Relaxed structures from a DFT study of an O vacancy near the interface of orthorhombic HfO2(100) on amorphous SiO2

They can include metastable forms and reference structures, such as a clean host or a free molecule. Learned potentials proposed many of the starting structures, and made any amorphous part.

A reaction's end (HHf50O173Si37, charge +1), relaxed in r2SCAN:
261
Lattice="11.2608 0 0 0.0512 11.2991 0 0 0 25.829" pbc="T T T"
O 3.065 6.041 0.05
O 6.629 1.072 0.123
O 9.723 7.957 0.074
O 11.143 10.221 0.067
O 10.719 4.917 0.186
O 0.557 6.927 0.184
O 5.085 7.609 0.221
O 7.319 8.904 0.236
O 5.122 4.208 0.313
O 2.421 10.929 0.37
H 11.055 3.043 0.699
Hf 2.339 1.853 0.959
Hf 8.927 4.28 1.02
Hf 1.457 5.258 1.019
Hf 3.59 9.306 1.026
Hf 6.792 10.707 1.237
Hf 5.918 2.744 1.286
Hf 4.739 5.857 1.296
Hf 11.289 8.6 1.251
Hf 10.295 0.606 1.407
Hf 8.201 7.448 1.41
O 10.472 2.87 1.46
O 4.162 1.735 1.818
O 8.712 10.634 1.832
O 6.645 6.165 1.869
O 1.921 8.431 1.863
O 1.726 3.459 2.39
O 5.297 10.066 2.375
O 0.928 1.056 2.456
O 7.62 3.345 2.459
O 3.078 5.535 2.47
O 8.857 5.632 2.608
O 4.195 7.826 2.623
O 9.88 7.932 2.585
O 6.422 1.03 2.713
O 10.978 10.207 2.678
O 0.677 6.196 2.873
O 5.218 4.136 2.956
O 7.455 8.598 3.015
O 3.014 10.688 3.021
O 9.679 1.464 3.211
Hf 4.563 0.527 3.605
Hf 0.165 2.724 3.627
Hf 2.439 7.349 3.616
Hf 7.008 5.118 3.683
Hf 9.222 9.692 3.735
Hf 3.366 4.056 3.973
Hf 10.254 6.32 4.023
Hf 5.624 8.582 3.966
Hf 1.25 10.841 3.963
Hf 7.851 1.796 4.056
O 3.434 1.993 4.426
O 10.261 4.199 4.383
O 5.777 6.514 4.472
O 1.218 8.743 4.466
O 7.984 11.036 4.552
O 0.478 1.287 5.022
O 2.729 5.796 5.015
O 5.013 10.332 5.016
O 7.215 3.569 5.067
O 9.496 8.084 5.066
O 1.621 3.533 5.197
O 8.435 5.802 5.208
O 3.877 8.061 5.217
O 6.097 1.305 5.308
O 10.654 10.347 5.256
O 4.595 4.238 5.675
O 0.166 6.505 5.705
O 6.864 8.782 5.705
O 2.434 11.059 5.709
O 9.087 2.029 5.768
Hf 2.267 1.809 6.277
Hf 9.027 4.072 6.294
Hf 4.529 6.328 6.256
Hf 0.039 8.611 6.268
Hf 6.782 10.859 6.293
Hf 10.278 0.629 6.627
Hf 1.331 5.103 6.633
Hf 8.055 7.404 6.598
Hf 3.606 9.651 6.61
Hf 5.788 2.885 6.663
O 10.865 3.951 7.123
O 6.366 6.177 7.084
O 1.883 8.524 7.11
O 4.078 1.732 7.175
O 8.606 10.78 7.164
O 0.802 1.132 7.576
O 3.108 5.645 7.631
O 9.847 7.924 7.628
O 7.585 3.427 7.7
O 5.361 10.199 7.655
O 8.719 5.663 7.819
O 4.24 7.935 7.819
O 10.965 10.173 7.808
O 6.467 1.158 7.941
O 1.954 3.377 7.905
O 0.738 6.221 8.328
O 7.473 8.509 8.332
O 9.711 1.732 8.42
O 5.201 3.94 8.407
O 3.038 10.773 8.364
Hf 0.16 2.871 8.935
Hf 6.9 5.196 8.902
Hf 2.472 7.394 8.853
Hf 9.158 9.697 8.878
Hf 4.7 0.636 8.954
Hf 1.193 10.782 9.143
Hf 10.148 6.396 9.173
Hf 7.87 1.913 9.343
Hf 3.385 4.01 9.348
Hf 5.647 8.665 9.288
O 1.178 8.72 9.631
O 5.646 6.567 9.662
O 10.242 4.32 9.799
O 8.188 11.205 9.928
O 3.48 1.944 9.965
O 0.597 1.222 10.09
O 2.696 5.808 10.221
O 9.537 8.135 10.217
O 5.092 10.427 10.248
O 10.635 10.341 10.34
O 7.243 3.698 10.384
O 8.352 5.949 10.375
O 3.84 8.159 10.495
O 6.121 1.445 10.595
O 1.568 3.527 10.6
O 6.94 8.91 10.944
O 4.604 4.278 11.036
O 11.237 6.535 11.001
O 9.077 2.189 11.141
O 2.215 10.806 11.102
Hf 4.416 6.377 11.42
Hf 0.11 8.634 11.424
Hf 2.142 1.543 11.505
Hf 8.982 4.256 11.479
Hf 9.938 0.406 11.672
Hf 6.682 10.918 11.652
Hf 1.207 5.254 11.841
Hf 8.187 7.532 11.831
Hf 5.868 3.037 12.104
O 6.334 6.327 12.133
O 1.805 8.198 12.269
Hf 3.324 9.473 12.292
O 10.796 3.975 12.486
O 0.268 1.474 12.599
O 8.42 11.021 12.557
O 2.989 5.784 12.808
O 3.456 0.983 12.927
O 9.856 8.153 12.864
O 10.958 10.282 12.912
O 8.742 5.782 12.959
O 6.067 1.252 13.106
O 4.582 7.717 13.134
O 5.16 10.338 13.065
O 1.884 3.263 13.24
O 7.445 3.779 13.198
Si 0.266 2.869 13.399
O 7.253 8.235 13.525
O 4.52 3.405 13.572
Si 6.062 7.191 13.551
Si 4.769 0.495 13.767
O 0.782 5.832 13.76
Si 10.307 9.249 14.004
Si 7.791 5.127 14.13
O 2.702 9.844 14.153
Si 2.264 6.104 14.306
Si 3.144 3.487 14.376
O 6.448 5.972 14.594
O 0.317 8.687 14.81
O 10.981 2.688 14.855
O 9.178 9.595 15.105
O 2.87 4.866 15.159
O 2.549 7.42 15.169
Si 1.885 8.904 15.17
O 4.736 0.657 15.391
O 2.837 2.324 15.461
O 8.688 4.96 15.455
O 0.386 0.288 15.942
Si 11.036 1.758 16.179
Si 4.078 1.809 16.365
O 9.492 7.339 16.404
O 5.034 3.13 16.521
O 9.49 1.554 16.596
Si 9.189 8.928 16.602
Si 9.397 5.754 16.694
O 1.81 9.514 16.688
O 10.799 5.009 17.025
Si 0.573 10.462 17.131
O 0.58 2.625 17.28
O 7.48 3.066 17.299
O 7.766 9.13 17.396
O 10.429 9.656 17.377
Si 6.018 3.565 17.733
O 3.656 1.385 17.88
Si 8.681 2.163 17.851
Si 11.08 3.804 18.09
O 6.069 5.14 18.13
O 8.613 5.552 18.073
O 0.833 0.015 18.477
O 8.052 0.94 18.681
O 9.729 3.093 18.682
Si 7.076 8.891 18.872
O 5.547 2.737 19.039
Si 7.322 5.78 18.979
O 5.466 9.085 19.166
Si 4.239 1.845 19.348
O 0.733 4.314 19.297
O 7.289 7.351 19.265
O 1.28 6.899 19.682
O 7.827 9.896 19.892
Si 8.431 0.067 19.982
Si 0.351 10.957 19.961
O 0.601 9.384 20.081
O 10.063 11.258 20.104
O 4.684 0.538 20.162
Si 1.222 5.418 20.335
O 3.298 2.672 20.403
O 7.491 5.001 20.381
O 3.111 8.674 20.461
Si 1.56 8.22 20.581
Si 4.722 8.796 20.599
O 2.71 5.13 20.876
O 1.037 0.505 21.11
O 7.921 0.86 21.263
O 5.136 4.317 21.265
O 5.32 7.451 21.284
Si 3.604 3.92 21.429
O 0.258 5.451 21.647
Si 4.689 0.193 21.749
Si 6.659 4.572 21.696
O 5.071 9.919 21.724
O 1.028 7.916 22.096
O 7.303 3.237 22.315
O 3.266 0.45 22.425
Si 7.257 1.634 22.482
Si 1.693 0.695 22.556
O 5.733 1.097 22.586
O 6.625 5.773 22.793
Si 0.51 6.549 22.812
Si 5.608 7.029 22.815
O 3.353 3.719 23.032
O 1.382 2.165 23.181
O 4.209 6.703 23.543
O 1.192 10.906 23.648
O 10.439 6.567 23.731
O 6.288 8.226 23.701
O 8.125 1.268 23.795
O 1.742 6.191 23.784
Si 2.498 2.905 24.139
Si 2.953 6.984 24.523
O 3.288 1.796 24.997
O 2.818 8.493 25.076
Si 5.948 8.672 25.193
Si 1.098 11.08 25.232
Si 10.254 6.453 25.34
Si 8.18 1.558 25.384
O 1.854 3.644 25.526
O 5.224 10.075 25.586
O 0.51 1.247 25.742
O 7.766 3.165 25.683
O 8.606 5.934 25.738

A reaction's end (HHf50O173Si37, charge +1), relaxed in HSE06:
261
Lattice="11.2608 0 0 0.0512 11.2991 0 0 0 25.829" pbc="T T T"
O 3.096 6.04 0.052
O 9.76 7.955 0.076
O 11.17 10.237 0.122
O 6.762 1.126 0.219
O 10.803 4.91 0.202
O 0.591 6.933 0.2
O 5.112 7.639 0.223
O 7.365 8.905 0.236
O 5.263 4.23 0.341
O 2.449 10.937 0.365
Hf 2.301 1.902 0.943
Hf 1.468 5.227 1.014
Hf 3.604 9.318 1.038
Hf 9.091 4.161 1.055
Hf 4.764 5.887 1.299
Hf 0.048 8.59 1.263
Hf 6.823 10.658 1.317
Hf 5.836 2.745 1.42
Hf 8.238 7.412 1.395
Hf 10.434 0.657 1.529
O 10.427 2.813 1.673
O 8.762 10.789 1.808
O 4.118 1.754 1.868
O 6.638 6.241 1.938
O 1.945 8.447 1.874
O 7.628 3.296 2.421
O 1.741 3.473 2.4
O 5.267 10.068 2.391
O 0.987 1.048 2.505
O 3.11 5.534 2.476
O 8.876 5.606 2.621
O 4.215 7.814 2.624
O 9.87 7.951 2.591
O 11.016 10.207 2.7
O 6.388 1.008 2.759
O 0.692 6.22 2.884
O 7.461 8.753 2.933
O 5.237 4.122 2.978
O 3.014 10.67 3.056
O 9.732 1.331 3.384
Hf 4.534 0.506 3.647
Hf 0.131 2.745 3.624
Hf 2.454 7.352 3.614
Hf 7.042 5.113 3.682
Hf 9.245 9.733 3.73
Hf 3.357 4.064 3.993
Hf 10.26 6.333 4.031
Hf 5.648 8.577 3.966
Hf 1.266 10.842 4.02
Hf 7.87 1.765 4.083
O 10.277 4.22 4.434
O 3.459 2.011 4.465
O 5.821 6.52 4.486
O 1.243 8.748 4.492
O 7.978 11.023 4.578
O 2.744 5.81 5.022
O 5.036 10.323 5.032
O 0.51 1.308 5.056
O 7.242 3.566 5.058
O 9.507 8.108 5.059
O 1.647 3.556 5.211
O 8.445 5.815 5.213
O 3.906 8.062 5.218
O 6.129 1.303 5.344
O 10.677 10.352 5.275
O 4.618 4.256 5.678
O 0.17 6.52 5.713
O 6.885 8.781 5.692
O 2.475 11.079 5.724
O 9.084 2.042 5.808
Hf 2.274 1.831 6.291
Hf 9.04 4.079 6.306
Hf 4.547 6.329 6.258
Hf 0.049 8.611 6.28
Hf 6.798 10.852 6.315
Hf 10.298 0.644 6.637
Hf 1.337 5.117 6.641
Hf 8.065 7.411 6.604
Hf 3.621 9.647 6.622
Hf 5.798 2.889 6.671
O 10.878 3.969 7.143
O 6.38 6.199 7.101
O 1.896 8.539 7.123
O 4.092 1.757 7.197
O 8.625 10.797 7.181
O 0.816 1.143 7.596
O 3.115 5.662 7.633
O 9.852 7.936 7.634
O 7.586 3.442 7.708
O 5.366 10.205 7.663
O 8.726 5.675 7.823
O 4.249 7.945 7.83
O 10.977 10.184 7.817
O 1.964 3.394 7.907
O 6.475 1.166 7.962
O 0.75 6.243 8.33
O 7.482 8.538 8.325
O 9.727 1.749 8.431
O 5.212 3.965 8.407
O 3.052 10.783 8.37
Hf 0.172 2.88 8.942
Hf 6.908 5.204 8.905
Hf 2.482 7.403 8.859
Hf 9.173 9.706 8.884
Hf 4.707 0.642 8.958
Hf 10.159 6.398 9.178
Hf 1.207 10.787 9.153
Hf 7.885 1.919 9.348
Hf 3.398 4.019 9.348
Hf 5.66 8.675 9.296
O 1.194 8.733 9.643
O 5.665 6.585 9.675
O 10.254 4.334 9.805
O 3.502 1.961 9.977
O 8.224 11.222 9.95
O 0.616 1.228 10.097
O 2.716 5.818 10.225
O 9.549 8.14 10.219
O 5.126 10.44 10.245
O 10.652 10.347 10.347
O 7.258 3.705 10.386
O 8.366 5.955 10.379
O 3.857 8.171 10.509
O 6.143 1.454 10.605
O 1.581 3.541 10.586
O 6.963 8.927 10.943
O 4.621 4.295 11.034
O 11.255 6.547 10.995
O 9.092 2.205 11.142
O 2.236 10.816 11.11
Hf 4.432 6.389 11.423
Hf 0.112 8.64 11.425
Hf 2.152 1.551 11.5
Hf 8.992 4.265 11.48
Hf 9.936 0.415 11.672
Hf 6.691 10.928 11.661
Hf 1.225 5.268 11.836
Hf 8.192 7.538 11.83
Hf 5.879 3.043 12.094
O 6.346 6.342 12.141
O 1.803 8.211 12.281
Hf 3.318 9.474 12.318
O 10.813 3.992 12.476
O 0.278 1.49 12.595
O 8.422 11.051 12.571
O 2.997 5.81 12.809
O 3.455 0.999 12.93
O 9.863 8.159 12.86
O 10.948 10.29 12.915
O 8.749 5.79 12.96
O 6.063 1.264 13.11
O 4.594 7.724 13.145
O 5.154 10.356 13.063
O 1.906 3.294 13.198
O 7.45 3.793 13.188
Si 0.294 2.89 13.377
O 7.26 8.248 13.522
O 4.535 3.427 13.559
Si 6.074 7.205 13.556
Si 4.765 0.51 13.762
O 0.795 5.841 13.752
Si 10.302 9.255 14.001
Si 7.794 5.135 14.121
O 2.699 9.847 14.182
Si 3.156 3.519 14.345
Si 2.267 6.126 14.304
O 6.463 5.987 14.596
O 11.07 2.727 14.849
O 0.307 8.706 14.819
O 2.884 4.887 15.145
O 9.161 9.575 15.095
O 2.528 7.433 15.189
Si 1.869 8.919 15.196
O 4.715 0.663 15.385
O 2.826 2.35 15.412
O 8.686 4.948 15.445
O 0.367 0.296 15.958
Si 11.06 1.786 16.157
Si 4.039 1.82 16.333
O 9.476 7.32 16.415
O 9.491 1.639 16.484
O 5.013 3.115 16.527
Si 9.162 8.906 16.585
Si 9.382 5.736 16.691
O 1.768 9.53 16.714
O 10.78 4.998 17.044
Si 0.519 10.47 17.145
O 0.58 2.628 17.29
O 7.446 2.998 17.325
O 7.726 9.097 17.356
O 10.383 9.648 17.37
O 3.548 1.413 17.826
Si 8.696 2.124 17.792
Si 5.99 3.494 17.757
O 8.575 5.505 18.05
Si 11.057 3.788 18.1
O 6.039 5.059 18.178
O 0.7 0.038 18.499
O 8.182 0.803 18.541
O 9.712 3.048 18.664
Si 7.028 8.847 18.821
O 5.509 2.617 19.028
Si 7.301 5.74 18.97
O 5.421 9.022 19.121
O 7.254 7.314 19.212
Si 4.138 1.808 19.299
O 0.679 4.292 19.328
O 1.232 6.872 19.689
O 7.758 9.857 19.848
Si 8.406 0.002 19.914
Si 0.297 10.938 19.997
O 4.438 0.43 20.055
O 0.659 9.389 20.067
O 9.999 11.123 20.241
O 3.283 2.671 20.39
O 7.503 5.016 20.395
Si 1.189 5.397 20.351
O 3.112 8.58 20.471
Si 1.549 8.186 20.583
Si 4.714 8.749 20.572
O 2.686 5.114 20.863
O 0.951 0.529 21.134
O 7.79 0.92 21.061
O 5.125 4.35 21.215
O 5.356 7.447 21.291
Si 3.603 3.92 21.402
Si 4.558 0.146 21.644
Si 6.636 4.599 21.684
O 0.257 5.432 21.681
O 5.06 9.909 21.66
O 0.988 7.909 22.087
Si 7.11 1.639 22.291
O 7.246 3.236 22.287
O 3.182 0.334 22.417
O 5.576 1.168 22.363
Si 1.633 0.681 22.572
O 6.614 5.771 22.806
Si 0.511 6.545 22.831
Si 5.622 7.047 22.83
O 3.383 3.697 23.004
O 1.408 2.159 23.198
O 7.886 1.136 23.623
O 4.226 6.731 23.553
O 6.305 8.248 23.706
O 1.121 10.914 23.673
O 1.767 6.224 23.782
O 10.455 6.546 23.761
Si 2.544 2.896 24.131
Si 2.973 6.998 24.54
O 3.329 1.802 25.007
Si 8.011 1.624 25.12
O 2.847 8.505 25.091
Si 5.987 8.697 25.204
Si 1.111 11.079 25.259
Si 10.29 6.433 25.373
O 8.117 3.166 25.467
O 1.929 3.66 25.505
H 9.242 0.91 25.577
O 5.294 10.109 25.619
O 0.542 1.253 25.771
O 8.681 5.906 25.808

A reaction's end (HHf50O173Si37, charge +1), relaxed in HSE06:
261
Lattice="11.2608 0 0 0.0512 11.2991 0 0 0 25.829" pbc="T T T"
O 3.07 6.03 0.049
O 6.646 1.061 0.138
O 9.731 7.949 0.083
O 11.155 10.215 0.076
O 10.723 4.922 0.202
O 0.563 6.925 0.186
O 5.093 7.606 0.227
O 7.326 8.899 0.235
O 5.144 4.208 0.32
O 2.427 10.929 0.371
H 11.053 3.039 0.687
Hf 2.34 1.846 0.959
Hf 8.931 4.277 1.024
Hf 1.46 5.255 1.022
Hf 3.597 9.302 1.031
Hf 6.798 10.694 1.249
Hf 5.926 2.737 1.288
Hf 4.745 5.851 1.298
Hf 11.294 8.592 1.258
Hf 10.302 0.604 1.407
O 10.474 2.864 1.446
Hf 8.204 7.443 1.411
O 4.163 1.746 1.824
O 8.718 10.646 1.838
O 6.646 6.172 1.882
O 1.925 8.441 1.873
O 1.725 3.459 2.39
O 5.293 10.07 2.383
O 0.924 1.058 2.458
O 7.618 3.35 2.463
O 3.078 5.536 2.47
O 8.857 5.634 2.611
O 4.196 7.827 2.626
O 9.877 7.934 2.59
O 6.421 1.032 2.718
O 10.979 10.205 2.68
O 0.681 6.21 2.87
O 5.22 4.15 2.955
O 7.456 8.62 3.002
O 3.014 10.704 3.022
O 9.686 1.476 3.207
Hf 4.562 0.528 3.605
Hf 0.166 2.719 3.626
Hf 2.442 7.348 3.616
Hf 7.008 5.117 3.686
Hf 9.224 9.69 3.735
Hf 3.371 4.057 3.975
Hf 10.257 6.319 4.024
Hf 5.627 8.582 3.968
Hf 1.251 10.839 3.965
Hf 7.857 1.794 4.059
O 3.447 2.002 4.435
O 10.274 4.207 4.383
O 5.79 6.523 4.48
O 1.23 8.749 4.474
O 8 11.045 4.56
O 0.488 1.286 5.021
O 2.74 5.796 5.014
O 5.022 10.334 5.017
O 7.226 3.568 5.068
O 9.505 8.084 5.068
O 1.631 3.534 5.198
O 8.444 5.801 5.209
O 3.887 8.062 5.218
O 6.112 1.306 5.314
O 10.662 10.346 5.257
O 4.609 4.247 5.671
O 0.178 6.513 5.699
O 6.881 8.791 5.696
O 2.445 11.067 5.703
O 9.102 2.037 5.761
Hf 2.271 1.807 6.276
Hf 9.031 4.072 6.295
Hf 4.534 6.327 6.256
Hf 0.044 8.609 6.269
Hf 6.788 10.856 6.293
Hf 10.28 0.629 6.628
Hf 1.333 5.104 6.633
Hf 8.058 7.404 6.6
Hf 3.607 9.652 6.61
Hf 5.791 2.885 6.664
O 10.869 3.965 7.127
O 6.371 6.19 7.09
O 1.887 8.536 7.116
O 4.081 1.746 7.18
O 8.611 10.792 7.174
O 0.801 1.139 7.572
O 3.107 5.654 7.627
O 9.848 7.929 7.63
O 7.585 3.433 7.699
O 5.36 10.204 7.65
O 8.719 5.669 7.818
O 4.24 7.942 7.819
O 10.966 10.178 7.808
O 6.465 1.165 7.944
O 1.955 3.385 7.905
O 0.742 6.232 8.32
O 7.477 8.523 8.323
O 9.715 1.746 8.412
O 5.205 3.953 8.401
O 3.041 10.785 8.356
Hf 4.7 0.637 8.95
Hf 0.162 2.871 8.93
Hf 6.901 5.197 8.9
Hf 2.473 7.395 8.852
Hf 9.164 9.696 8.878
Hf 1.198 10.777 9.145
Hf 10.153 6.391 9.174
Hf 7.875 1.913 9.343
Hf 3.389 4.006 9.348
Hf 5.652 8.667 9.285
O 1.184 8.725 9.635
O 5.656 6.576 9.664
O 10.253 4.324 9.802
O 8.216 11.215 9.94
O 3.493 1.95 9.973
O 0.61 1.223 10.082
O 2.705 5.808 10.217
O 9.543 8.132 10.216
O 5.112 10.432 10.237
O 10.644 10.34 10.34
O 7.252 3.699 10.38
O 8.361 5.946 10.374
O 3.848 8.162 10.494
O 6.134 1.447 10.595
O 1.579 3.527 10.598
O 6.954 8.921 10.934
O 4.616 4.287 11.029
O 11.247 6.536 10.993
O 9.084 2.196 11.132
O 2.227 10.81 11.097
Hf 4.42 6.38 11.415
Hf 0.105 8.631 11.423
Hf 2.14 1.542 11.502
Hf 8.985 4.256 11.478
Hf 9.925 0.404 11.667
Hf 6.681 10.921 11.654
Hf 1.21 5.251 11.84
Hf 8.184 7.532 11.825
Hf 5.868 3.038 12.098
O 6.336 6.338 12.13
O 1.801 8.203 12.265
Hf 3.318 9.469 12.3
O 10.799 3.975 12.487
O 0.264 1.477 12.585
O 8.411 11.042 12.564
O 2.989 5.788 12.802
O 3.445 0.984 12.933
O 9.852 8.154 12.86
O 10.94 10.28 12.908
O 8.739 5.784 12.955
O 6.054 1.256 13.1
O 4.583 7.718 13.128
O 5.15 10.349 13.057
O 1.878 3.261 13.243
O 7.44 3.79 13.191
Si 0.264 2.864 13.396
Si 6.062 7.2 13.545
O 7.249 8.242 13.515
O 4.512 3.403 13.557
Si 4.76 0.502 13.763
O 0.79 5.827 13.753
Si 10.299 9.248 14.002
Si 7.785 5.136 14.123
O 2.7 9.836 14.16
Si 2.266 6.104 14.299
Si 3.144 3.489 14.37
O 6.445 5.982 14.585
O 10.972 2.668 14.845
O 0.311 8.692 14.803
O 2.877 4.869 15.15
O 9.172 9.584 15.106
O 2.537 7.418 15.168
Si 1.877 8.902 15.171
O 4.734 0.661 15.386
O 2.843 2.332 15.459
O 8.672 4.972 15.452
O 0.37 0.288 15.956
Si 11.02 1.757 16.18
Si 4.08 1.812 16.36
O 9.483 7.338 16.413
O 5.036 3.128 16.518
O 9.475 1.56 16.593
Si 9.182 8.924 16.603
Si 9.381 5.756 16.696
O 1.797 9.512 16.686
O 10.779 5.008 17.027
Si 0.562 10.458 17.135
O 0.56 2.631 17.274
O 7.469 3.059 17.31
O 7.761 9.128 17.398
O 10.421 9.65 17.374
Si 6.009 3.564 17.734
O 3.655 1.387 17.871
Si 8.672 2.16 17.854
Si 11.062 3.806 18.089
O 6.059 5.138 18.128
O 8.597 5.551 18.072
O 0.818 0.007 18.482
O 8.06 0.936 18.69
O 9.718 3.092 18.68
Si 7.066 8.889 18.87
O 5.531 2.742 19.036
Si 7.308 5.779 18.978
O 5.457 9.076 19.164
Si 4.228 1.845 19.34
O 0.71 4.311 19.299
O 7.277 7.349 19.26
O 1.268 6.885 19.681
O 7.81 9.896 19.889
Si 8.428 0.058 19.988
Si 0.345 10.941 19.966
O 0.609 9.373 20.071
O 10.056 11.225 20.112
O 4.669 0.539 20.152
Si 1.21 5.408 20.336
O 3.291 2.669 20.396
O 7.468 5.004 20.38
O 3.107 8.645 20.456
Si 1.554 8.205 20.576
Si 4.712 8.787 20.595
O 2.699 5.116 20.863
O 1.021 0.486 21.121
O 7.931 0.854 21.269
O 5.122 4.307 21.282
O 5.32 7.455 21.293
Si 3.589 3.911 21.425
Si 4.676 0.192 21.737
Si 6.646 4.569 21.697
O 0.26 5.445 21.657
O 5.046 9.919 21.712
O 1.012 7.912 22.086
O 7.293 3.231 22.304
O 3.258 0.456 22.416
Si 7.253 1.63 22.477
Si 1.684 0.684 22.56
O 5.731 1.086 22.567
O 6.619 5.77 22.791
Si 0.511 6.549 22.815
Si 5.609 7.031 22.82
O 3.32 3.707 23.023
O 1.365 2.148 23.189
O 4.216 6.709 23.553
O 10.445 6.558 23.74
O 6.291 8.225 23.705
O 1.201 10.894 23.656
O 8.11 1.27 23.796
O 1.749 6.212 23.782
Si 2.479 2.895 24.138
Si 2.961 6.984 24.532
O 3.279 1.798 24.996
O 2.83 8.488 25.091
Si 5.954 8.666 25.198
Si 1.105 11.073 25.237
Si 10.262 6.449 25.349
Si 8.186 1.549 25.384
O 1.844 3.636 25.526
O 5.235 10.066 25.599
O 0.516 1.237 25.745
O 7.777 3.152 25.695
O 8.616 5.931 25.746
